r²SCAN+D4 gives Bi2Ge2S5 [P-3m1] an E_f(V_S) at the surface of 1.54 eV.